Relaxed structures from a DFT study of an O vacancy near the interface of monoclinic HfO2(001) on amorphous SiO2

They can include metastable forms and reference structures, such as a clean host or a free molecule. Learned potentials proposed many of the starting structures, and made any amorphous part.

A reaction's end (HHf50O177Si39, charge +1), relaxed in HSE06:
267
Lattice="11.4649 0 0 0.1224 11.5557 0 0 0 26.6217" pbc="T T T"
O 0.53 4.096 0.047
O 10.505 1.838 0.103
O 7.926 8.834 0.1
O 3.457 11.334 0.086
O 1.18 6.736 0.215
O 2.889 8.627 0.152
O 6.149 4.147 0.303
O 2.786 2.3 0.5
O 9.643 5.31 0.532
O 7.477 0.251 0.6
O 0.608 9.307 0.597
Hf 5.716 11.41 0.632
O 5.435 6.999 0.753
Hf 3.526 6.734 0.933
Hf 9.972 9.024 0.974
Hf 0.793 2.259 1.207
Hf 7.746 4.5 1.239
Hf 9.126 0.81 1.393
Hf 4.734 3.171 1.38
Hf 2.427 10.145 1.498
Hf 0.117 5.601 1.578
Hf 6.781 8.003 1.66
O 1.167 0.35 1.813
O 8.293 2.692 1.797
O 3.617 4.867 1.752
O 5.804 9.748 1.871
O 10.628 7.375 2.009
O 5.459 1.426 2.36
O 10.158 10.713 2.413
O 0.902 3.801 2.54
O 7.731 6.186 2.457
O 10.78 1.822 2.724
O 8.595 8.695 2.704
O 6.298 4.018 2.822
O 1.733 6.28 2.793
O 3.787 10.942 2.837
O 3.523 2.826 3.216
O 10.332 5.16 3.237
O 8.162 0.572 3.281
O 1.357 9.862 3.444
O 5.85 7.581 3.473
Hf 0.088 0.154 3.673
Hf 7.145 2.298 3.69
Hf 2.632 4.587 3.685
Hf 9.471 7 3.705
Hf 4.829 9.348 3.751
H 2.068 10.315 3.938
Hf 3.968 1.051 4.046
Hf 8.65 10.311 4.112
Hf 10.845 3.416 4.171
Hf 6.311 5.689 4.174
Hf 1.781 7.815 4.198
O 1.906 0.75 4.43
O 6.645 10.05 4.449
O 8.847 3.067 4.5
O 4.314 5.375 4.482
O 11.22 7.607 4.543
O 5.853 1.322 5.032
O 1.305 3.647 5.104
O 8.21 5.948 5.111
O 3.64 8.238 5.119
O 10.537 10.598 5.052
O 11.129 1.509 5.326
O 6.598 3.784 5.385
O 2.064 6.08 5.412
O 8.954 8.402 5.365
O 4.365 10.714 5.36
O 3.583 2.047 5.896
O 1.374 8.952 5.941
O 8.267 11.301 5.929
O 10.489 4.403 5.965
O 5.953 6.595 6.042
Hf 1.588 1.734 6.3
Hf 6.273 10.959 6.309
Hf 8.467 4.062 6.358
Hf 3.943 6.341 6.391
Hf 10.853 8.627 6.356
Hf 9.887 0.425 6.735
Hf 5.316 2.748 6.726
Hf 0.768 5.059 6.818
Hf 7.699 7.352 6.799
Hf 3.108 9.647 6.774
O 2.14 11.442 7.049
O 8.959 2.242 7.131
O 4.368 4.529 7.147
O 6.709 9.122 7.097
O 11.314 6.859 7.23
O 10.875 10.277 7.646
O 6.2 1.045 7.657
O 1.645 3.344 7.717
O 8.566 5.654 7.768
O 4 7.949 7.756
O 0.098 1.285 7.941
O 4.783 10.511 7.94
O 7.011 3.622 7.994
O 2.448 5.905 8.039
O 9.352 8.191 8.027
O 8.821 0.082 8.52
O 4.273 2.426 8.534
O 2.016 9.302 8.524
O 11.156 4.707 8.62
O 6.663 7.032 8.673
Hf 7.903 1.874 8.915
Hf 1.086 11.112 8.888
Hf 3.323 4.201 8.991
Hf 5.667 8.803 8.953
Hf 10.225 6.513 9.079
Hf 4.695 0.594 9.299
Hf 0.154 2.889 9.389
Hf 9.376 9.825 9.373
Hf 7.095 5.206 9.451
Hf 2.487 7.546 9.473
O 2.7 0.26 9.669
O 7.388 9.535 9.728
O 9.632 2.438 9.865
O 5.091 4.887 9.866
O 0.526 7.093 9.926
O 11.257 10.135 10.204
O 6.583 0.845 10.255
O 2.019 3.18 10.31
O 8.964 5.373 10.392
O 4.427 7.735 10.387
O 0.46 0.992 10.549
O 7.335 3.29 10.535
O 5.136 10.227 10.519
O 2.834 5.601 10.642
O 9.693 7.916 10.722
O 4.312 1.622 11.068
O 2.111 8.818 11.117
O 8.968 10.947 11.137
O 11.249 3.862 11.255
Hf 2.315 1.208 11.54
O 6.715 6.111 11.512
Hf 9.214 3.618 11.597
Hf 4.708 5.914 11.642
Hf 7.059 10.456 11.613
Hf 0.114 8.238 11.723
Hf 6.125 2.195 11.806
Hf 10.754 11.526 11.843
Hf 3.856 9.459 11.91
Hf 1.55 4.588 12.047
O 3.018 11.131 12.336
Hf 8.406 7.026 12.403
O 7.516 8.753 12.372
O 5.007 3.855 12.494
O 1.462 6.858 12.584
O 11.006 9.824 12.709
O 9.632 1.647 12.794
O 7.205 0.667 12.879
O 2.541 2.887 12.853
O 7.612 3.064 13.043
O 4.01 7.686 12.991
O 9.34 4.939 13.088
O 5.453 10.508 13.089
O 0.69 0.641 13.155
O 10.48 7.058 13.171
O 3.282 5.376 13.279
O 4.779 1.598 13.597
Si 3.995 3.106 13.554
Si 2.719 6.871 13.599
Si 8.247 1.699 13.651
O 0.458 4.764 13.654
Si 10.577 5.572 13.945
Si 5.034 0.053 14.244
O 1.604 9.817 14.269
O 8.076 6.925 14.371
Si 0.828 11.275 14.477
O 3.898 3.51 15.067
O 2.316 7.405 15.069
O 10.789 11.007 15.069
O 3.922 11.052 15.076
O 8.202 1.676 15.27
O 6.139 0.256 15.388
O 10.406 5.374 15.541
Si 1.62 8.795 15.541
O 8.973 9.095 15.566
O 1.516 0.405 15.72
Si 8.232 7.653 15.786
O 11.541 8.63 15.954
Si 10.361 9.756 16.022
Si 6.895 1.387 16.242
Si 2.902 11.125 16.31
O 6.008 2.743 16.439
O 6.772 7.851 16.421
Si 4.615 3.584 16.5
O 2.457 9.597 16.682
O 4.779 5.161 16.783
O 9.032 6.874 16.989
Si 10.259 5.834 17.084
O 3.545 2.969 17.527
O 10.254 10.29 17.523
O 3.417 0.324 17.57
O 0.157 6.551 17.577
O 7.214 0.776 17.699
O 4.582 7.711 17.664
Si 6.091 8.316 17.791
Si 4.207 6.153 17.934
O 6.334 9.9 17.875
O 2.628 5.999 18.127
O 10.025 4.664 18.221
Si 3.086 1.692 18.381
O 1.514 1.711 18.706
Si 7.048 11.08 18.719
Si 1.208 6.358 18.78
Si 10.079 10.574 19.088
O 6.667 7.693 19.187
O 4.982 5.665 19.264
O 10.76 0.365 19.446
O 8.482 10.691 19.378
O 1.327 7.702 19.648
O 3.987 1.722 19.702
Si 10.724 4.365 19.686
O 0.668 5.162 19.721
Si 0.397 1.461 19.854
O 5.965 11.383 19.875
O 11.025 2.821 20.002
O 10.758 9.384 19.958
Si 6.154 6.433 20.053
O 7.39 5.449 20.323
Si 0.74 8.906 20.517
O 1.835 10.109 20.474
Si 4.833 0.777 20.689
O 9.807 4.858 20.929
O 1.198 0.992 21.206
O 5.845 1.706 21.524
Si 8.34 5.003 21.546
O 5.483 6.825 21.487
Si 2.214 11.232 21.589
O 3.817 11.538 21.562
O 5.238 4.192 21.987
O 7.763 3.585 22.142
O 0.584 8.467 22.078
Si 6.263 2.997 22.365
Si 5.046 5.697 22.558
O 8.307 6.172 22.695
O 1.732 10.614 23.036
O 3.551 5.82 23.096
Si 0.769 9.34 23.421
O 6.073 2.483 23.903
O 6.003 5.832 23.858
Si 7.399 6.595 23.98
O 10.789 9.809 23.951
O 7.128 8.161 24.235
O 10.134 0.696 24.335
O 11.231 2.987 24.418
O 1.706 4.67 24.351
Si 3.217 5.165 24.541
O 8.293 10.406 24.495
O 3.54 1.429 24.577
O 1.35 8.455 24.648
O 10.713 5.509 24.762
Si 9.819 10.758 24.796
Si 4.816 2.433 24.884
O 4.135 3.884 24.935
Si 0.33 4.362 25.055
Si 11.095 1.612 25.2
O 8.148 6.037 25.314
Si 7.282 9.402 25.27
O 1.134 1.079 25.673
O 3.432 6.214 25.696
O 5.951 10.192 25.688
Si 9.687 6.22 25.778
Si 2.768 1.107 25.961
O 10.154 7.725 26.024
Si 1.379 8.226 26.234
O 5.216 1.82 26.357
O 9.99 10.753 26.417
